First-principles data

4H-SiC (space group P6₃mc) in which In replaces 6.25% of the C atoms (3.0×10²¹ cm⁻³), periodic supercell, dopant charge state q = 0, h site next to 4 Si, undoped r2SCAN cell parameters, site point group 3m, SOC not included / LAK on r2SCAN geometries (remark: not checked against measurements; another form is close in energy, and other methods may prefer it) / change in energy with doping of the lowest level split from the top of the valence band, for majority spin -0.298 eV / spectral weight of the lowest majority-spin VBM-derived level 71 % / doping-induced shift of the second-lowest level of the split valence band edge (majority spin) 3.826 eV / share of the valence-band-edge spectral weight in its second-lowest split component (majority spin) 9 %
the reaction SiBr3I* → SiBr3* + I* on Si-terminated TaSi2(10-12) / harmonic transition-state theory on RPBE//rev-vdW-DF2 (remark: the surface itself rearranges) / log10 of the reverse rate constant in s⁻¹ at 300 °C, per site at unit coverages 1.9
free-standing 2H-WS2 monolayer with an adsorbed K atom / r2SCAN+rVV10 (remark: a shallow level, mostly set by the cell's size; depends on the cell's size; such values missed their lab check) / (0/+1) charge transition level above the VBM 1.59 eV / (0/+1) charge transition level below the CBM 0.38 eV / (+1/0) transition level referenced to vacuum -4.36 eV
InGaZnO4 in the amorphous state, O atom (bonded to 1 In, 1 Ga and 2 Zn; 3.57 Å from the defect) at interstitial H (charge -1; as H on metal; nearest metals Zn at 1.7 Å, Zn at 1.7 Å, Ga at 2.8 Å, Zn at 3.4 Å and Ga at 3.5 Å) / r2SCAN (remark: such values missed their lab check; a learned potential made the glass; usually not the lowest form at this charge; includes a lasting rearrangement of the glass) / ¹⁷O quadrupolar coupling constant C_Q 2.93 MHz / quadrupole asymmetry parameter η 0.72
Al [Fm-3m], pair of substitutional ruthenium atoms on the Al sublattice, supercell, N_sites = 108 / RPBE on rescaled r2SCAN geometries (remark: not checked against measurements; takes r2SCAN's k-mesh correction, which is too large for this functional; the interaction reaches far, so further shells and periodic images may matter; may not be converged with the k-mesh; only an order of magnitude, with no vibrational entropy) / log₁₀ K_pair at 100 °C (dilute-limit equilibrium ratio of pair concentration to the product of isolated-solute concentrations, all per host atom) 4.0 / log₁₀ K_pair at 400 °C (dilute-limit equilibrium ratio of pair concentration to the product of isolated-solute concentrations, all per host atom) 2.8
amorphous In-Ga-Zn oxide (In:Ga:Zn = 2:1:1), O atom (bonded to 1 Ga and 2 Zn; 3.04 Å from the defect) at an O vacancy holding two H (charge +2; as one H on metal and a hydroxyl; the missing O was bonded to 2 Ga and 1 Zn; nearest metals Ga at 1.8 Å, Ga at 1.9 Å, Zn at 2.1 Å, Ga at 2.5 Å and Ga at 3.7 Å) / r2SCAN (remark: not checked against measurements; a learned potential made the glass; without the cell's charged background, about 0.2 eV higher per unit of positive charge; with the core hole its sign may differ) / O 1s BE shift (initial state only) vs. mean O BE of the defect-free film -0.35 eV / change in the atom's initial-state O 1s binding energy on introducing the defect 0.17 eV
surface step SiH3OC(CF3)(CHC(CF3)(O))* → SiH2OC(CF3)(CHC(CF3)(O))* + H* on the Cu(111) surface / r2SCAN+rVV10//rev-vdW-DF2 (remark: the same calculation in rev-vdW-DF2 missed its lab check; it probably has a faster way to split; the top lies below the separated reactants or products) / energy barrier for the surface reaction from the adsorbed initial state -0.03 eV / apparent activation energy relative to the gas-phase reactant -1.52 eV
single carbon adatom on a bare GaN(10-10) surface / transition-state theory on PBEsol with r2SCAN+rVV10's prefactor (remark: the same calculation in r2SCAN+rVV10 missed its lab check on barriers; the adatom is metastable, as it's lower once it enters or rearranges the surface) / per-path rate constant for hopping in the direction with the second-lowest barrier at 25 °C 6.1e-33 s⁻¹ / per-path rate constant for hopping in the direction with the second-lowest barrier at 100 °C 6.6e-24 s⁻¹ / per-path rate constant for hopping in the direction with the second-lowest barrier at 250 °C 1.4e-13 s⁻¹ / per-path rate constant for hopping in the direction with the second-lowest barrier at 400 °C 7.5e-08 s⁻¹
bcc Li / r2SCAN (remark: not checked against measurements) / e-ph coupling constant 0.438 / λ_tr 0.513 / ω_log 16.0 meV [observed: Li (phase not stated): electron–phonon coupling constant 0.45 (point-contact (transport-like) lambda, free-electron model, point-contact spectroscopy)]
cubic Y2O3, O vacancy, N↑ − N↓ equivalent to 0 μB at q = 0 and 1 μB at q = -1 / HSE06 (remark: the host also self-traps holes; such energies were too low in their lab check) / classical (Franck-Condon) emission energy for radiative hole capture at charge -1 4.58 eV
SiGe (F-43m) with Ga on 3.12% of the Ge sites (7.3×10²⁰ cm⁻³), ordered alloy, periodic array of neutral dopants, at the undoped r2SCAN lattice, no spin-orbit coupling / LAK on r2SCAN geometries (remark: not checked against measurements) / number of delocalised holes introduced per dopant 1
gaseous Ru(acac)3, name: tris(acetylacetonato)ruthenium / binary-encounter-Bethe (BEB) theory on Hartree-Fock orbitals with an ωB97M-V threshold (remark: not checked against measurements; Hartree-Fock's electronic state may differ from DFT's) / total electron-impact ionization cross section at 8 eV 0.280 Å² / total electron-impact ionization cross section at 10 eV 1.12 Å² / total electron-impact ionization cross section at 12 eV 2.42 Å² / total electron-impact ionization cross section at 15 eV 5.46 Å² / total electron-impact ionization cross section at 20 eV 14.3 Å² / total electron-impact ionization cross section at 30 eV 28.9 Å²
4H-SiC [P6_3mc], F-on-C substitution, ground-state structure at each charge state q / HSE06 (remark: not checked against measurements) / relaxation volume (charge state +1, electron reservoir at the VBM) 4.4 Å3 / relaxation volume in charge state +1 with the Fermi level at the conduction band minimum 4.8 Å3 / change in formation energy per unit tensile biaxial strain in the (001) plane for charge state +1 with the Fermi level at the valence band maximum -97 meV/% / rate of change of the formation energy with uniaxial-stress tensile strain along [100], q = +1, Fermi energy at the valence band edge, lowest value over orientations -99 meV/% / strain coefficient of the formation energy (tension positive) for uniaxial loading along [100] with free lateral relaxation, most positive over orientations, charge +1, Fermi level at E_V 81 meV/%
near-interfacial V_O in an amorphous HfO2/InGaZnO4 bilayer, both layers amorphous, site with 2 Ga and 1 In neighbors in amorphous InGaZnO4, 6.3 Å away from interface 1 / HISS (remark: one site in one model; a nearby site is lower; a lower state of another sort isn't counted; includes a wider rearrangement of the stack; not converged with the cell's size; a lower structure may be missing; the same calculation in HSE06 missed its lab check) / effective correlation energy U for defect charge q = +1 -1.67 eV
gas-phase electron-impact dissociative ionization Si(NCO)3 + e⁻ → NCO⁺ + Si(NCO)2 + 2e⁻ / ωB97M-V//ωB97X-D3(BJ) (remark: not checked against measurements) / thermochemical threshold at 0 K 14.76 eV
tetragonal P42/nmc HfO2 co-doped with Sc on 3.12% of cation sites and F on 1.56% of anion sites, no applied stress, one SQS realization with cell contents Hf31ScO63F / HSE06 on r2SCAN+rVV10 geometries (remark: not checked against measurements) / highest occupied state relative to that of the ferroelectric Pca2_1 phase (anion alignment) -0.13 eV / CBM position referenced to the CBM of the polar Pca21 phase, using anion alignment 0.07 eV